DFT results

Crystal  Symmetry  Case  Method  Remark  Result
BaGa$_2$O$_3$S(010) surface  Imm2, No. 44  2 O termination above 2 Ga, from the bulk band edges  r2SCAN meta-GGA  -  IP 7.13 eV
Ag$_2$HgSe$_2$SiTe$_2$(100) surface  C2, No. 5  Ag termination above Te, from the bulk band edges  HSE06 hybrid DFT  -  IP 5.20 eV
L10 FePd  P4/mmm  neutral Pd vacancy, Pd-rich  r2SCAN meta-GGA  -  defect formation energy without geometry optimisation 2.22 eV; change in total magnetization -0.3 μ_B
Si2N2O  Cmc21  vacancy of N next to a vacancy of Si  HSE06 hybrid DFT  v_N–v_Si can rearrange into a lower defect  spin magnetic moment in the +1 charge state 2 μ_B; spin magnetic moment in the 0 charge state 1 μ_B
Fe$_4$Ni$_3$O$_{24}$P$_6$(010) surface  P$\bar{1}$, No. 2  half a layer of O termination above half a layer of O and FeO, from the bulk band edges  r2SCAN+U  -  IP 7.60 eV
CaGa$_2$O$_4$  Pna2$_1$, No. 33  praseodymium dopant on a calcium site ($\mathrm{Pr_{Ca}}$), Wyckoff site 4a, (x, y, z) = (0.11, 0.0, 0), atomic chemical potentials minimizing the defect formation energy  r2SCAN with HSE06 band edges  -  charge-state +1 formation energy (E$_F$ at the VB maximum) -3.56 eV; charge-state 0 formation energy (E$_F$ at the VB maximum) 1.27 eV; charge-state -1 formation energy (E$_F$ at the VB maximum) 6.14 eV
Sc2InSe  P63/mmc  (10-11) surface, ending in half a plane of Se over In  r2SCAN meta-GGA  -  out-of-plane displacement of outer selenium atoms (positive away from the slab centre) 0.06 Å
EuBi2O4Br  P4/mmm  (114) surface, ending in BiO2 over EuBr  r2SCAN meta-GGA  -  m$_{loc}$ of the uppermost Eu sites 6.00 μ_B
cubic perovskite SrNbO3  Pm-3m  (100) surface, ending in SrO over NbO2  r2SCAN meta-GGA  -  E$_{vac}$ − E$_F$ 1.66 eV
HoAgSn  P63mc  (10-10) surface, ending in half a plane of Ho over AgSn  r2SCAN meta-GGA  -  tensile surface stress τ averaged over in-plane directions -0.7 N/m
La$_2$O$_2$S$_3$Sn(001) surface  Pnma, No. 62  half a layer of La$_4$S$_6$ termination above Sn  r2SCAN meta-GGA  -  out-of-plane displacement of outer lanthanum atoms (positive away from the slab centre) -0.38 Å
stibioclaudetite (SbAsO3)  P21/c  N on O's site, site 4e at 0.35 0.64 0.45  HSE06 hybrid DFT  -  E(0/1−) - E$_{VBM}$ 1.28 eV; E$_{CBM}$ - E(0/1−) 3.22 eV
zinc-blende GaAs  F-43m  Cu on Ga's site next to interstitial Li  r2SCAN meta-GGA  -  E(0/1−) - E$_{VBM}$ 0.13 eV
CuAlTe2  I-42d  Te on Al's site  r2SCAN+rVV10 with HSE06 band edges  -  E(2−/3−) - E$_{VBM}$ 1.79 eV; E$_{CBM}$ - E(2−/3−) 0.47 eV
Br$_7$P(110) surface  Pnma, No. 62  Br termination above half a layer of Br, Br, P, half a layer of Br, 2 Br and Br, from the bulk band edges  r2SCAN+rVV10  -  electron affinity (EA) 4.62 eV
Mg$_2$Ni$_3$P(01$\bar{1}$2) surface  R$\bar{3}$m, No. 166  half a layer of NiP termination above Mg  r2SCAN meta-GGA  -  specific surface energy 1.49 J/m2
CdN$_2$Si(100) surface  Pna2$_1$, No. 33  N termination above CdSi, from the bulk band edges  r2SCAN meta-GGA  -  electron affinity (EA) 3.53 eV
CsCl-type HfRu(111) surface  -  half a layer of Ru termination above Hf  r2SCAN meta-GGA  -  E$_{vac}$ − E$_F$ 3.75 eV
Sc3Ti5N8  R-3m  (0001) surface, ending in 4 N over 4 Ti  r2SCAN meta-GGA  -  E$_{vac}$ − E$_F$ 7.10 eV
In$_2$Sb$_4$SnZn(101) surface  I$\bar{4}$2m, No. 121  half a layer of Zn termination above Sb  r2SCAN+rVV10  -  specific surface energy 0.72 J/m2
Pb4ZrTi3O12  I4mm  -  r2SCAN meta-GGA  -  enthalpy of formation -2.58 eV/atom
Mg$_4$O$_5$Zn  C2/m, No. 12  -  r2SCAN meta-GGA  -  enthalpy of formation -2.69 eV/atom
Cu3Sn  P63/mmc  dilute Ca solute  r2SCAN meta-GGA  it replaces Sn  enthalpy of solution at saturation 1.55 eV; volume change ΔV 9.3 Å³ per solute atom
Al$_7$N$_8$Y  Cm, No. 8  neutral missing aluminum atom ($\mathrm{V_{Al}}$), 2a position, fractional coordinates 0.51, 0, 0.02, aluminum-rich environment  r2SCAN meta-GGA  -  defect formation energy without geometry optimisation 10.16 eV; change in total magnetization 1 μ_B